| compound | case | theory | remark | result |
|---|---|---|---|---|
| bare Mo(110) surface | reaction MoO2Cl2 → MoO2Cl2* (between the inhibitors) at a full inhibitor layer of butanal (bound by butanal → C4H7O* + ½ H2; 5.9 per nm²), 1.54 nm² supercell, gas pressure 10 Pa | transition-state theory on optB88-vdW//r2SCAN+rVV10 | not checked against measurements; from a constrained structure, not a true saddle; the top may be a constrained point on the way into the layer; with estimated vibrations | log10 of the reactive sticking probability at 400 °C -10.2 |
| clean (100)-oriented TiN surface | reaction Ru(EtCp)2 → C14H17Ru* + H* (by C-H scission, on the surface's metal atoms; Ru(EtCp)2 = bis(ethylcyclopentadienyl)ruthenium) at a full inhibitor layer of ethanol (bound by EtOH → C2H5O* + ½ H2; 6.7 per nm²), 1.78 nm² supercell, gas pressure 10 Pa | transition-state theory on r2SCAN+rVV10 | not checked against measurements; no saddle was found; the products lie above the transition state; with estimated vibrations | log10 of the reactive sticking probability at 250 °C -20.8 |
| gas-phase reaction NbF5 + H2O2 → Nb(OOH)F4 + HF | - | transition-state theory with Eckart tunneling on ωB97M-V//ωB97X-D3(BJ) | this method missed its lab check on rates | log10 of the per-collision reaction probability at 100 °C in the high-pressure limit -7.7; log10 of the per-collision reaction probability at 200 °C in the high-pressure limit -7.0; log10 of the per-collision reaction probability at 300 °C in the high-pressure limit -6.6; log10 of the per-collision reaction probability at 400 °C in the high-pressure limit -6.2 |
| bare W(110) surface | reaction Mo(PhEt)2 → C16H19Mo* + H* (by C-H scission; Mo(PhEt)2 = bis(ethylbenzene)molybdenum), 1.13 nm² supercell, gas pressure 10 Pa | transition-state theory on r2SCAN+rVV10 | this method missed its lab check on sticking probabilities; a lower, reacted state exists; a structure isn't fully relaxed; crowded by its periodic images | log10 of the reactive sticking probability at 250 °C 0.0 |
| amorphous HfO2 surface bearing 6.7 OH groups per nm² | reaction O-H* + Hf(NMe2)4 → O-Hf(NMe2)3* + HNMe2 (Hf(NMe2)4 = tetrakis(dimethylamido)hafnium) at a full inhibitor layer of butanethiol (bound by BuSH + OH* → C4H9S* + H2O; 3.3 per nm²), 1.19 nm² supercell, gas pressure 10 Pa | transition-state theory on HSE06-D3(BJ)//r2SCAN+rVV10 | not checked against measurements; no saddle was found; one patch of a glass that a learned potential made; the products lie above the transition state; with estimated vibrations | log10 of the reactive sticking probability at 250 °C -7.5 |
| gas-phase ligand exchange via proton transfer TaCl5 + CH3CH(CH3)OH → Ta(CH3CH(CH3)O)Cl4 + HCl | - | transition-state theory with Eckart tunneling on ωB97M-V//ωB97X-D3(BJ) | this method missed its lab check on rates; overstated, as the saddle lies below the reactants | log10 of the per-collision reaction probability at 100 °C in the high-pressure limit -3.4; log10 of the per-collision reaction probability at 200 °C in the high-pressure limit -3.9; log10 of the per-collision reaction probability at 300 °C in the high-pressure limit -4.3; log10 of the per-collision reaction probability at 400 °C in the high-pressure limit -4.5 |
| amorphous Ta2O5 surface bearing 4.7 OH groups per nm² | reaction C4H10O3P* + H2O → BuPO3H2 + OH* at a full inhibitor layer of butylphosphonic acid (bound by BuPO3H2 + OH* → PC4H10O3* + H2O; 4.7 per nm²), 1.27 nm² supercell, gas pressure 10 Pa | transition-state theory on rev-vdW-DF2//r2SCAN+rVV10 | r2SCAN+rVV10 missed its lab check on layers' densities and losses; a higher saddle may lie on the way; no saddle was found; one patch of a glass that a learned potential made; the barrier from the intact adsorbed state is unknown; the reference surface relaxed to a lower form; the slab has a lower form | log10 of the reactive sticking probability at 250 °C -6.7 |
| the gas-phase abstraction Si(CH3)3(N(CH3)2) + CH3 → Si(CH2)(CH3)2(N(CH3)2) + CH4 | - | transition-state theory with Eckart tunneling on ωB97M-V//ωB97X-D3(BJ) | - | log10 of the per-collision reaction probability at 100 °C in the high-pressure limit -10.1; log10 of the per-collision reaction probability at 200 °C in the high-pressure limit -9.0; log10 of the per-collision reaction probability at 300 °C in the high-pressure limit -8.2; log10 of the per-collision reaction probability at 400 °C in the high-pressure limit -7.6 |
| the gas-phase reaction MoOCl4 + SiF(OSiH3)3 → MoOCl3F + SiCl(OSiH3)3 | second reactant: a molecular model of a fluoride; surface modeled: silica | transition-state theory with Eckart tunneling on ωB97M-V//ωB97X-D3(BJ) | not checked against measurements | log10 of the per-collision reaction probability at 100 °C in the high-pressure limit -18.0; log10 of the per-collision reaction probability at 200 °C in the high-pressure limit -15.6; log10 of the per-collision reaction probability at 300 °C in the high-pressure limit -14.0; log10 of the per-collision reaction probability at 400 °C in the high-pressure limit -12.9 |
| a-MoO3 surface (4.1 OH nm⁻²) representing the native oxide of molybdenum | reaction Mo(cht)(CO)3 → Mo(cht)(CO)2* + CO (Mo(cht)(CO)3 = tricarbonyl(cycloheptatriene)molybdenum), 1.46 nm² supercell, gas pressure 10 Pa | transition-state theory on rev-vdW-DF2//r2SCAN+rVV10 | this method missed its lab check on sticking probabilities; an upper limit; from a constrained structure, not a true saddle; one patch of a glass that a learned potential made; with estimated vibrations | log10 of the reactive sticking probability at 250 °C -4.8 |
| gas-phase reaction Al(CH3CH(CH3)O)(CH3)2 + cyclo[NHSiH2NHSiH2] → Al(NHSiH2NHSiH2CH3)(CH3CH(CH3)O)(CH3) | second reactant: a molecular model of a silazane ring of two Si; surface modeled: silicon nitride | transition-state theory with Eckart tunneling on ωB97M-V//ωB97X-D3(BJ) | not checked against measurements; a structure keeps a stray imaginary mode; overstated, as the saddle lies below the reactants | log10 of the per-collision reaction probability at 100 °C in the high-pressure limit -4.5; log10 of the per-collision reaction probability at 200 °C in the high-pressure limit -5.1; log10 of the per-collision reaction probability at 300 °C in the high-pressure limit -5.5; log10 of the per-collision reaction probability at 400 °C in the high-pressure limit -5.7 |
| abstraction reaction VCl4 + H → VCl3 + HCl in the gas phase | - | transition-state theory with Eckart tunneling on ωB97M-V//ωB97X-D3(BJ) | not checked against measurements | log10 of the per-collision reaction probability at 100 °C in the high-pressure limit -3.8; log10 of the per-collision reaction probability at 200 °C in the high-pressure limit -3.3; log10 of the per-collision reaction probability at 300 °C in the high-pressure limit -3.0; log10 of the per-collision reaction probability at 400 °C in the high-pressure limit -2.8 |
| gas-phase ligand exchange MoH2Cp2 + Al(CH3)3 → MoH(CH3)Cp2 + AlH(CH3)2 | - | transition-state theory with Eckart tunneling on ωB97M-V//ωB97X-D3(BJ) | not checked against measurements | log10 of the per-collision reaction probability at 100 °C in the high-pressure limit -26.5; log10 of the per-collision reaction probability at 200 °C in the high-pressure limit -22.3; log10 of the per-collision reaction probability at 300 °C in the high-pressure limit -19.4; log10 of the per-collision reaction probability at 400 °C in the high-pressure limit -17.4 |
| oxidative addition step Rh(acac)(CO) (g) + NH3 (g) → RhH(acac)(NH2)(CO) (g) | acac: acetylacetonate | transition-state theory with Eckart tunneling on ωB97M-V//ωB97X-D3(BJ) | this method missed its lab check on rates; may be far slower at low pressure; the pair may be trapped as a complex | log10 of the per-collision reaction probability at 100 °C in the high-pressure limit -5.3; log10 of the per-collision reaction probability at 200 °C in the high-pressure limit -5.1; log10 of the per-collision reaction probability at 300 °C in the high-pressure limit -5.0; log10 of the per-collision reaction probability at 400 °C in the high-pressure limit -4.9 |
| hydroxylated m-ZrO2(-111), bridging OH coverage 4.5 nm⁻² | reaction O-H* + HfCl4 → O-HfCl3* + HCl at a full inhibitor layer of aniline (bound by aniline + OH* → C6H6N* + H2O; 2.3 per nm²), 1.33 nm² supercell, gas pressure 10 Pa | transition-state theory on optB88-vdW//r2SCAN+rVV10 | not checked against measurements; an unconfirmed saddle; with estimated vibrations | log10 of the reactive sticking probability at 250 °C 0.0 |
| the gas-phase oxidative addition Ir(C2H4)(acac) + H2O → IrH(C2H4)(acac)(OH) | acac: acetylacetonate | transition-state theory with Eckart tunneling on ωB97M-V//ωB97X-D3(BJ) | this method missed its lab check on rates; overstated, as the saddle lies below the reactants; may be far slower at low pressure | log10 of the per-collision reaction probability at 100 °C in the high-pressure limit -0.1; log10 of the per-collision reaction probability at 200 °C in the high-pressure limit -0.6; log10 of the per-collision reaction probability at 300 °C in the high-pressure limit -1.2; log10 of the per-collision reaction probability at 400 °C in the high-pressure limit -1.7 |
| gas-phase oxidative addition Rh(acac)(cod) + HCl → RhH(acac)(cod)Cl | acac: acetylacetonate, cod: 1,5-cyclooctadiene | transition-state theory with Eckart tunneling on ωB97M-V//ωB97X-D3(BJ) | this method missed its lab check on rates; may be far slower at low pressure | log10 of the per-collision reaction probability at 100 °C in the high-pressure limit -12.7; log10 of the per-collision reaction probability at 200 °C in the high-pressure limit -10.9; log10 of the per-collision reaction probability at 300 °C in the high-pressure limit -9.7; log10 of the per-collision reaction probability at 400 °C in the high-pressure limit -8.8 |
| exchange reaction MoOCl4(g) + SiH(CH3)3(g) → MoH(O)Cl3(g) + SiCl(CH3)3(g) | - | transition-state theory with Eckart tunneling on ωB97M-V//ωB97X-D3(BJ) | not checked against measurements | log10 of the per-collision reaction probability at 100 °C in the high-pressure limit -11.6; log10 of the per-collision reaction probability at 200 °C in the high-pressure limit -10.4; log10 of the per-collision reaction probability at 300 °C in the high-pressure limit -9.5; log10 of the per-collision reaction probability at 400 °C in the high-pressure limit -8.9 |
| gas-phase abstraction Ir(EtCp)(chd) + CH3 → Ir(cyclo[C(CHCH3)CHCHCHCH])(chd) + CH4 | chd: 1,3-cyclohexadiene | transition-state theory with Eckart tunneling on ωB97M-V//ωB97X-D3(BJ) | not checked against measurements | log10 of the per-collision reaction probability at 100 °C in the high-pressure limit -8.9; log10 of the per-collision reaction probability at 200 °C in the high-pressure limit -8.1; log10 of the per-collision reaction probability at 300 °C in the high-pressure limit -7.5; log10 of the per-collision reaction probability at 400 °C in the high-pressure limit -7.0 |
| the gas-phase insertion RhCl3 + SiH2 → Rh(SiH2Cl)Cl2 | - | transition-state theory with Eckart tunneling on ωB97M-V//ωB97X-D3(BJ) | this method missed its lab check on rates; in ωB97M-V at 300 °C it's limited by collisions, so only an upper bound; a ground state's spin is unsure; needs a change of spin, so may be far slower; overstated, as the saddle lies below the reactants; may be far slower at low pressure | base-10 logarithm of the high-pressure-limit probability of reaction per collision on the singlet potential energy surface at 100 °C 0.0; base-10 logarithm of the high-pressure-limit probability of reaction per collision on the singlet potential energy surface at 200 °C 0.0; base-10 logarithm of the high-pressure-limit probability of reaction per collision on the singlet potential energy surface at 300 °C 0.0; base-10 logarithm of the high-pressure-limit probability of reaction per collision on the singlet potential energy surface at 400 °C 0.0 |
| gas-phase ligand exchange Ir(Me-amd)(CO)2 + BH3 → IrH(CO)2 + BH2N(C(CH3)(NCH3))(CH3) | Me-amd: N,N'-dimethylacetamidinate | transition-state theory with Eckart tunneling on ωB97M-V//ωB97X-D3(BJ) | not checked against measurements; in ωB97M-V at 300 °C it's limited by the products' separation, so only an upper bound; overstated, as the saddle lies below the reactants; the pair may be trapped as a complex | log10 of the per-collision reaction probability at 100 °C in the high-pressure limit -2.7; log10 of the per-collision reaction probability at 200 °C in the high-pressure limit -1.6; log10 of the per-collision reaction probability at 300 °C in the high-pressure limit -1.0; log10 of the per-collision reaction probability at 400 °C in the high-pressure limit -0.6 |
| amorphous Si2N2O surface model with NH2, OH and NH groups at respective areal densities of 1.7, 3.4 and 3.4 nm⁻² | reaction O-H* + Hf(NMe2)4 → O-Hf(NMe2)3* + HNMe2 (with further changes of bonds; Hf(NMe2)4 = tetrakis(dimethylamido)hafnium), 1.18 nm² supercell, gas pressure 10 Pa | transition-state theory on optB88-vdW//r2SCAN+rVV10 | r2SCAN+rVV10 missed its lab check on sticking probabilities; its edge-sharing tetrahedra may be unusually reactive; one patch of a glass that a learned potential made; the slab has a lower form; with estimated vibrations | log10 of the reactive sticking probability at 250 °C -0.9 |
| amorphous SiO2 surface bearing 4.1 OH groups per nm² | reaction [C4H9O3P]H* + MoO2Cl2 → [C4H9O3P]MoO2Cl* + HCl at a full inhibitor layer of butylphosphonic acid (bound by BuPO3H2 + OH* → PC4H10O3* + H2O; 3.4 per nm²), less one molecule per cell,, 1.45 nm² supercell, gas pressure 10 Pa | transition-state theory on r2SCAN+rVV10 | not checked against measurements; one patch of a glass that a learned potential made; the slab has a lower form; with estimated vibrations | log10 of the reactive sticking probability at 400 °C -0.6 |
| the gas-phase reaction MoOCl4 + Si(OH)(OSiH3)3 → MoO(OH)Cl3 + SiCl(OSiH3)3 | second reactant: a molecular model of a lone silanol; surface modeled: silica | transition-state theory with Eckart tunneling on ωB97M-V//ωB97X-D3(BJ) | not checked against measurements | log10 of the per-collision reaction probability at 100 °C in the high-pressure limit -15.5; log10 of the per-collision reaction probability at 200 °C in the high-pressure limit -13.9; log10 of the per-collision reaction probability at 300 °C in the high-pressure limit -12.8; log10 of the per-collision reaction probability at 400 °C in the high-pressure limit -12.0 |
| gas-phase reaction Hf(N(CH3)2)3Cp + Si(NH2)4 → Hf(NHSi(NH2)3)(N(CH3)2)2Cp + HN(CH3)2 | second reactant: a molecular model of an amino group; surface modeled: silicon nitride | transition-state theory with Eckart tunneling on ωB97M-V//ωB97X-D3(BJ) | not checked against measurements; another of the model's groups binds in the highest saddle, which may lie too low; overstated, as the saddle lies below the reactants | log10 of the per-collision reaction probability at 100 °C in the high-pressure limit -8.1; log10 of the per-collision reaction probability at 200 °C in the high-pressure limit -8.0; log10 of the per-collision reaction probability at 300 °C in the high-pressure limit -8.0; log10 of the per-collision reaction probability at 400 °C in the high-pressure limit -7.9 |
| clean C54-TiSi2(001) surface | reaction [C4H9O3P]H* + MoCl5 → [C4H9O3P]MoCl4* + HCl at a full inhibitor layer of butylphosphonic acid (bound by BuPO3H2 → PC4H10O3* + H*; 3.8 per nm²), 1.57 nm² supercell, gas pressure 10 Pa | transition-state theory on rev-vdW-DF2//r2SCAN+rVV10 | not checked against measurements; each molecule is taken to wait as the bound ion; from a constrained structure, not a true saddle; the constraint may raise the top; the products lie above the transition state; the slab has a lower form; with estimated vibrations | log10 of the reactive sticking probability at 400 °C -5.3 |
| the gas-phase oxidative addition PtCl2(CO) + N2H4 → Pt(NH2)2Cl2(CO) | - | transition-state theory with Eckart tunneling on ωB97M-V//ωB97X-D3(BJ) | this method missed its lab check on rates; spin-contaminated; may be far slower at low pressure; the pair may be trapped as a complex | log10 of the per-collision reaction probability at 100 °C in the high-pressure limit -13.7; log10 of the per-collision reaction probability at 200 °C in the high-pressure limit -12.0; log10 of the per-collision reaction probability at 300 °C in the high-pressure limit -10.8; log10 of the per-collision reaction probability at 400 °C in the high-pressure limit -9.9 |
| exchange reaction Ti(CH3)Cl3(g) + Si2H6(g) → TiHCl3(g) + CH3SiH2SiH3(g) | - | transition-state theory with Eckart tunneling on ωB97M-V//ωB97X-D3(BJ) | not checked against measurements | log10 of the per-collision reaction probability at 100 °C in the high-pressure limit -23.3; log10 of the per-collision reaction probability at 200 °C in the high-pressure limit -19.6; log10 of the per-collision reaction probability at 300 °C in the high-pressure limit -17.3; log10 of the per-collision reaction probability at 400 °C in the high-pressure limit -15.6 |
| exchange reaction SnCl4(g) + SiH2I2(g) → SnCl3I(g) + SiH2ClI(g) | - | transition-state theory with Eckart tunneling on ωB97M-V//ωB97X-D3(BJ) | not checked against measurements | log10 of the per-collision reaction probability at 100 °C in the high-pressure limit -19.6; log10 of the per-collision reaction probability at 200 °C in the high-pressure limit -16.6; log10 of the per-collision reaction probability at 300 °C in the high-pressure limit -14.6; log10 of the per-collision reaction probability at 400 °C in the high-pressure limit -13.2 |
| bare Ru(0001) surface | reaction Hf(NO3)4 → HfN4O12* (with its ring open) at a full inhibitor layer of (dimethylamino)trimethylsilane (bound by SiMe3(NMe2) → SiC5H14N* + ½ H2; 1.9 per nm²), less one molecule per cell,, 1.57 nm² supercell, gas pressure 10 Pa | transition-state theory on r2SCAN+rVV10 | not checked against measurements; an upper limit; with estimated vibrations | log10 of the reactive sticking probability at 250 °C 0.0 |
| Al2O3 (amorphous, bare surface) | reaction MoCl5 → MoCl4* + Cl*, 1.11 nm² supercell, gas pressure 10 Pa | transition-state theory on HSE06-D3(BJ)//r2SCAN+rVV10 | r2SCAN+rVV10 missed its lab check on sticking probabilities; an upper limit; no saddle was found; one patch of a glass that a learned potential made | log10 of the reactive sticking probability at 250 °C 0.0 |
| bare Co(0001) surface | reaction [C5H14NSi]* + MoO2Cl2 → Cl* + [C5H14NSi]MoO2Cl* at a full inhibitor layer of (dimethylamino)trimethylsilane (bound by SiMe3(NMe2) → SiC5H14N* + ½ H2; 2.0 per nm²), 1.47 nm² supercell, gas pressure 10 Pa | transition-state theory on r2SCAN+rVV10 | not checked against measurements; an upper limit; with estimated vibrations | log10 of the reactive sticking probability at 400 °C 0.0 |